{"formula": "MgNiIn4 (112) surface", "sg": "Cmcm, #63", "case": "treated as non-magnetic", "xc": "DFT-r2SCAN", "specific surface energy [J/m^2]": 0.62}